orthorhombic PrGaO3: theory against experiment

Static dielectric constant. Calculations give 20.6 with r²SCANh and 21.2 with r2SCAN. In the lab it is 24.

Density. Calculations give 7.34 g/cm³ with r2SCAN, 7.39 g/cm³ with r²SCAN+rVV10, 7.4 g/cm³ with r²SCANh and 7.35 g/cm³ with HSE06. Experiment gives 7.399 g/cm³ (perovskite, from unit-cell volume).